MgCd2HgSe4 (space group Cm); PBE+D3(BJ); calculated band gap: 0.57 eV